Compound  Symmetry  System  Theory  Remark  Principal ¹⁷O hyperfine value (smallest in size) [MHz]  Principal ¹⁷O hyperfine value (middle in size) [MHz]  Principal ¹⁷O hyperfine value (largest in size) [MHz]  Core-polarization part of the isotropic ¹⁷O hyperfine coupling [MHz]
monoclinic HfO2  P21/c  C on O's site next to Si on Hf's site, charge -1, spin 1/2, on the O site with 4 Hf at a mean 2.20 Å, about C1 symmetry, nucleus: O with 3 Hf at 2.06 to 2.11 Å, 2.56 Å from the atom with the most spin  DFT-HSE06  this charge is never the stable one  -20.7  -21.0  -58.5  10.1
C-type yttrium sesquioxide  -  Oᵢ-Oᵢ complex, charge +1, spin 1/2, about C1 symmetry, nucleus: O with 4 Y at 2.21 to 2.33 Å, 2.88 Å from the atom with the most spin  DFT-HSE06  -  -0.01  -0.03  -10.5  2.79
monoclinic ZrO2  P21/c  Si on Zr's site next to interstitial H, charge 0, spin 1/2, about C1 symmetry, nucleus: O with 3 Zr at 2.10 to 2.20 Å, 2.63 Å from the atom with the most spin  DFT-HSE06  this charge is never the stable one  -17.0  -17.0  -29.6  2.97
alpha-aluminum(III) oxide  #167  Zn_Al-Ge_Al complex, charge +1, spin 1/2, about C1 symmetry, nucleus: O with 3 Al at 1.87 to 1.94 Å and 1 Zn at 2.08 Å, 2.58 Å from the atom with the most spin  DFT-HSE06  -  6.87  6.93  -99.8  29.7
tetragonal zirconium(IV) silicate  #141  Hᵢ-F_O complex, charge -1, spin 1/2, about C1 symmetry, nucleus: O with 1 Si at 1.61 Å and 2 Zr at 2.20 to 2.23 Å, 2.23 Å from the atom with the most spin  DFT-HSE06  -  0.22  5.41  5.84  0.67
anatase titanium(IV) oxide  -  Y_Ti-N_O complex, charge -1, spin 1/2, about C2v symmetry, nucleus: O with 2 Ti at 1.85 to 1.93 Å and 1 Y at 2.14 Å, 2.73 Å from the atom with the most spin, mean of 2 alike  DFT-HSE06  this charge is never the stable one  -0.49  0.87  -1.45  0.64
ordered Hf₀.₅Zr₀.₅O₂  #7  Ti_Hf-Al_Hf complex, polar orthorhombic phase, Hf and Zr in alternate (001) planes, charge 0, spin 1/2, about C1 symmetry, nucleus: O with 1 Al at 1.87 Å, 1 Zr at 2.25 Å and 1 Ti at 2.71 Å, with the most spin  DFT-HSE06  a lower, rearranged state exists  65.0  65.7  -275  97.8
hexagonal La2O3  P-3m1  Sb on La's site, charge +1, spin 1/2, about C3v symmetry, nucleus: O with 4 La at 2.35 to 2.48 Å, 3.99 Å from the atom with the most spin  DFT-HSE06  this charge is never the stable one  -0.53  -0.53  -4.12  0.90
HfSiO4  I41/amd  Zn on Hf's site, charge -1, spin 1/2, about Cs symmetry, nucleus: O with 1 Si at 1.67 Å and 1 Hf at 2.16 Å, with the most spin  DFT-HSE06  this charge is never the stable one  65.0  66.3  -280  96.9
argutite (germanium(IV) oxide)  -  Ir_Ge defect, charge +1, spin 1, about D2h symmetry, nucleus: O with 2 Ge at 1.91 Å and 1 Ir at 1.92 Å, 1.92 Å from the atom with the most spin, mean of 2 alike  DFT-HSE06  -  1.39  7.50  -19.0  7.94
rutile tin(IV) oxide  #136  Ga_Sn-Ga_Sn complex, charge -1, spin 1/2, about Cs symmetry, nucleus: O with 2 Ga at 2.17 Å and 1 Sn at 2.18 Å, with the most spin  DFT-HSE06  -  81.7  83.3  -320  116
magnesium monoxide  -  Li_Mg-B_Mg complex, charge +1, spin 1/2, about Cs symmetry, nucleus: O with 6 Mg at 2.08 to 2.14 Å, 2.89 Å from the atom with the most spin, mean of 2 alike  DFT-HSE06  HSE06, which gave the structure, may spread the hole too far  3.61  3.63  -15.7  5.25
beta-gallium sesquioxide  #12  Oᵢ-Hf_Ga complex, charge 0, spin 1/2, on the Ga site with 6 O at a mean 2.00 Å, about C1 symmetry, nucleus: O with 1 Ga at 2.00 Å, 2 O at 2.05 to 2.20 Å and 1 Hf at 2.08 Å, part of the defect and with the most spin  DFT-HSE06  this charge is never the stable one  69.8  70.9  -252  94.1
4H-SiC  P63mc  Ga on Si's site next to O on C's site, 4H polytype, charge 0, spin 1/2, on the hexagonal site of Si and the quasi-cubic site of C, about C1 symmetry, nucleus: O with 2 Si at 1.76 Å and 1 Ga at 2.15 Å, part of the defect, 2.45 Å from the atom with the most spin  DFT-HSE06  -  -236  -236  -258  1.15
bixbyite diindium trioxide  #206  Ir_In defect, charge +2, spin 1, on the In site with 6 O at a mean 2.18 Å, about Ci symmetry, nucleus: O with 1 Ir at 2.01 Å and 3 In at 2.23 to 2.28 Å, 2.01 Å from the atom with the most spin, mean of 2 alike  DFT-HSE06  -  1.56  3.15  -8.31  1.68
alpha-quartz silicon(IV) oxide  #154  Kᵢ-Ge_Si complex, charge 0, spin 1/2, about C1 symmetry, nucleus: O with 1 Si at 1.59 Å, 1 Ge at 1.90 Å and 1 K at 2.56 Å, 1.9 Å from the atom with the most spin  DFT-HSE06  this charge is never the stable one  -124  -125  -202  19.4